When an In atom (neighbours O at 2.12, 2.17, 2.20, 2.22, 2.23 and 2.29 Å; nearest metal Ga at 3.03 Å; 4.52 Å from the defect) at an O vacancy with one H 2.8 Å away (charge 0; as H on metal; the missing O was bonded to 1 Ga and 3 Zn; the metals nearest to the vacant site are Zn at 1.9 Å, In at 2.2 Å, Zn at 2.6 Å, Zn at 2.7 Å and Zn at 3.1 Å) in amorphous InGaZnO4 (cooled at 3 K/ps) is calculated with LAK on r²SCAN geometries (remark: a learned potential made the glass; it may ionize in a larger cell; this form is never the stable one in HSE06), the s contribution to the local spin moment in the PAW sphere is 0.003 electrons, the spin-up minus spin-down p occupancy of the atom's PAW sphere is 0.000 electrons and the d-orbital spin population in the atom's PAW sphere is 0.000 electrons.

When a Mg–Ge defect pair (Mg$_{\mathrm{Al}}$–Ge$_{\mathrm{Al}}$) in corundum (aluminum oxide) (charge +1, spin 1/2, about C1 symmetry, nucleus: Mg with 6 O at 1.93 to 2.11 Å, part of the defect, 2.01 Å from the atom with the most spin) is calculated with DD-PBE0 on HSE06 geometries (remark: HSE06, which gave the structure, may spread the hole too far; the sign means little, as η is near 1), the ²⁵Mg quadrupolar coupling constant C$_{Q}$ is -6.95 MHz.

We ran r²SCAN+rVV10 on rev-vdW-DF2 geometries on an ordered monolayer of the thiol C12H23F3S (R-SH → RS* + H*, R = 12,12,12-trifluorododecyl, H* on a surface anion) on clean rutile TiO$_{2}$(110) (3.49 molecules per nm², 2 per cell) (remark: this kind of calculation missed its lab check; sensitive to the slab's thickness; such changes were mostly too negative) and found that its work function shift relative to the uncoated surface, from the vacuum potential step in the absence of band bending is 0.57 eV.

When the reaction O-H* + MoCl5 → O-MoCl4* + HCl (first ligand exchange) on monoclinic HfO$_{2}$($\bar{1}$11) ALD starting surface with 2.3 terminal hydroxyls and 2.3 bridging hydroxyls (OH) per nm² (1.31 nm² cell) is calculated with transition-state theory on HSE06-D3(BJ)//r²SCAN+rVV10 (remark: r2SCAN+rVV10 missed its lab check on barriers; a higher saddle may lie on the way; a lower path may exist; other bonds change too), the log10 k$_{ads}$→TS (k in s⁻¹) at 100 °C is -2.7, the log10 k$_{ads}$→TS (k in s⁻¹) at 200 °C is 0.7, the log10 k$_{ads}$→TS (k in s⁻¹) at 300 °C is 3.0 and the log10 k$_{ads}$→TS (k in s⁻¹) at 400 °C is 4.6.